Simulation summary

Formula & Space group & Case & Theory & Remark & Energy change of the overall reaction per etched atom [eV] \\
\hline
HfF4(100) slab & - & reaction Hf* + 4 F* + 2 CO(g) → Hf vacancy + HfF4(CO)2(g) at a top Hf atom (originally bonded to 6 F), 1.52 nm² slab cell & r²SCAN+rVV10 & not checked against measurements & 2.99 \\
Ir(111) + adatom & - & reaction Ir* + 3 HCOOH(g) → Ir(HCOO)3(g) + 1.5 H2(g) at the added Ir atom (originally bonded to 3 Ir), 1.59 nm² slab cell & rev-vdW-DF2//r²SCAN+rVV10 & not checked against measurements; its electronic state is in doubt & 1.06 \\
fluorinated (0001)-oriented alpha-phase Al2O3, fluorine areal density 15.3×10¹⁴ cm⁻² & - & reaction Al* + 3 F* + 3 Sn(acac)2(g) → Al vacancy + Al(acac)3(g) + 3 SnF(acac)(g) at a top Al atom (originally bonded to 3 O and 3 F), 1.37 nm² slab cell & r²SCAN+rVV10 & this method missed its lab check on which materials etch & 2.96 \\
NiCl2(10-14) with one added NiCl2 unit & - & reaction Ni* + 2 Cl* + CO(g) → NiCl2(CO)(g) at the added Ni atom (originally bonded to 4 Cl), 1.44 nm² cell & RPBE//r²SCAN+rVV10 & not checked against measurements; another spin state is close in energy; its electronic state is in doubt & -0.43 \\
five-coordinate site of GaF3(01-12) & - & reaction Ga* + 3 F* + 3 Si(CH3)3(OCH3)(g) → Ga vacancy + Ga(OCH3)3(g) + 3 SiF(CH3)3(g) at a top Ga atom (originally bonded to 5 F), 2.01 nm² slab cell & r²SCAN+rVV10 & this method missed its lab check on which materials etch & 3.93 \\
crystalline YF3 & Pnma & etch reaction YF3(s) + 2 NH3(g) → YF3(NH3)2(g) & ωB97M-V//r²SCAN+rVV10 & only r2SCAN+rVV10 has a lab check's verdict & 2.43 \\
(01-12) surface of α-AlF3 at its pentacoordinate site & - & reaction Al* + 3 F* + Al(CH3)3(g) → Al vacancy + AlF2(CH3)(g) + AlF(CH3)2(g) at a top Al atom (originally bonded to 5 F), 1.92 nm² slab cell & RPBE//r²SCAN+rVV10 & r2SCAN+rVV10 missed its lab check on which materials etch & 2.81 \\
crystalline ZnO & P63mc & etch reaction ZnO(s) + 2 HCl(g) + DME(g) → ZnCl2(DME)(g) + H2O(g) (DME = 1,2-dimethoxyethane) & RPBE//r²SCAN+rVV10 & only r2SCAN+rVV10 has a lab check's verdict & -1.25 \\
crystalline MgF2 & P42/mnm & etch reaction MgF2(s) + HNMe2(g) → MgF(NMe2)(g) + HF(g) & r²SCAN+rVV10 & - & 5.83 \\
fluorinated anatase TiO2(101), with 10.3 F per nm² & - & reaction Ti* + 4 F* + 2 SiCl4(g) → Ti vacancy + TiF2Cl2(g) + 2 SiFCl3(g) at a top Ti atom (originally bonded to 4 O and 2 F), 1.16 nm² cell & ωB97M-V//r²SCAN+rVV10 & r2SCAN+rVV10 missed its lab check on which materials etch & 3.04 \\
LaF3(0001) slab & - & reaction La* + 3 F* + Hhfac(g) → La vacancy + LaF2(hfac)(g) + HF(g) at a top La atom (originally bonded to 9 F), 1.33 nm² slab cell & HSE06-D3(BJ)//r²SCAN+rVV10 & r2SCAN+rVV10 missed its lab check on which materials etch & 5.30 \\
Cl-covered monoclinic HfO2(-111), 9.2 Cl atoms/nm² & - & reaction Hf* + 4 Cl* + 2 PMe3(g) → Hf vacancy + HfCl4(PMe3)2(g) at a top Hf atom (originally bonded to 4 O and 3 Cl), 1.31 nm² slab cell & r²SCAN+rVV10 & not checked against measurements; includes the strain of a crowded layer; may include a rearrangement of the surface & -0.58 \\
bulk ZnCl2 & Pna21 & etch reaction ZnCl2(s) + 2 PMe3(g) → ZnCl2(PMe3)2(g) & r²SCAN+rVV10 & - & -0.65 \\
Mo(s) & Im-3m & etch reaction Mo(s) + Hhfac(g) → Mo(hfac)(g) + 0.5 H2(g) & RPBE//r²SCAN+rVV10 & only r2SCAN+rVV10 has a lab check's verdict & 3.80 \\
crystalline ZrF4 & C2/c & etch reaction ZrF4(s) + Htfac(g) → ZrF3(tfac)(g) + HF(g) (tfac = trifluoroacetylacetonate) & HSE06-D3(BJ)//r²SCAN+rVV10 & only r2SCAN+rVV10 has a lab check's verdict & 2.16 \\
Cu(111) + adatom & - & reaction Cu* + 2 CH3COOH(g) → Cu(CH3COO)2(g) + H2(g) at the added Cu atom (originally bonded to 3 Cu), 1.37 nm² slab cell & rev-vdW-DF2//r²SCAN+rVV10 & not checked against measurements & 0.82 \\
InF3(01-12) slab & - & reaction In* + 3 F* + 2 Zn(C2H5)2(g) → In vacancy + InF(C2H5)2(g) + 2 ZnF(C2H5)(g) at a top In atom (originally bonded to 6 F), 1.17 nm² slab cell & rev-vdW-DF2//r²SCAN+rVV10 & r2SCAN+rVV10 missed its lab check on which materials etch & 3.04 \\
crystalline Ga2O3 & C2/m & etch reaction 1/2 Ga2O3(s) + 3 Hhfac(g) → Ga(hfac)3(g) + 1.5 H2O(g) & RPBE//r²SCAN+rVV10 & only r2SCAN+rVV10 has a lab check's verdict & -0.32 \\
crystalline In2O3 & Ia-3 & etch reaction 1/2 In2O3(s) + 3 HCl(g) + 2 CH3CN(g) → InCl3(CH3CN)2(g) + 1.5 H2O(g) & ωB97M-V//r²SCAN+rVV10 & only r2SCAN+rVV10 has a lab check's verdict & -1.58 \\
crystalline MgCl2 & R-3m & etch reaction MgCl2(s) + 2 pyridine(g) → MgCl2(py)2(g) (py = pyridine) & r²SCAN+rVV10 & - & -0.03 \\
amorphous HfF4 model & - & reaction Hf* + 4 F* + 2 SiI4(g) → Hf vacancy + HfF2I2(g) + 2 SiFI3(g) at a top Hf atom (originally bonded to 6 F), 1.39 nm² slab cell & HSE06-D3(BJ)//r²SCAN+rVV10 & r2SCAN+rVV10 missed its lab check on which materials etch; one site of one small amorphous model & 2.42 \\
bulk CuCl2 & C2/m & etch reaction CuCl2(s) + THF(g) → CuCl2(THF)(g) & rev-vdW-DF2//r²SCAN+rVV10 & only r2SCAN+rVV10 has a lab check's verdict & 0.88 \\
NiF2(110) slab & - & reaction Ni* + 2 F* + 2 HCl(g) → Ni vacancy + NiCl2(g) + 2 HF(g) at a top Ni atom (originally bonded to 5 F), 1.20 nm² slab cell & ωB97M-V//r²SCAN+rVV10 & r2SCAN+rVV10 missed its lab check on which materials etch & 4.54 \\
CoCl2(10-14) slab & - & reaction Co* + 2 Cl* + en(g) → Co vacancy + CoCl2(en)(g) (en = ethylenediamine) at a top Co atom (originally bonded to 5 Cl), 1.49 nm² slab cell & RPBE//r²SCAN+rVV10 & not checked against measurements & -0.60 \\
alpha-PdCl2(110) & - & reaction Pd* + 2 Cl* + 2 CO(g) → Pd vacancy + PdCl2(CO)2(g) at a top Pd atom (originally bonded to 4 Cl), 1.55 nm² slab cell & r²SCAN+rVV10 & not checked against measurements & 1.93 \\
LaCl3(10-10) slab & - & reaction La* + 3 Cl* + 2 Hacac(g) → La vacancy + LaCl(acac)2(g) + 2 HCl(g) at a top La atom (originally bonded to 8 Cl), 1.96 nm² slab cell & RPBE//r²SCAN+rVV10 & r2SCAN+rVV10 missed its lab check on which materials etch & 1.68 \\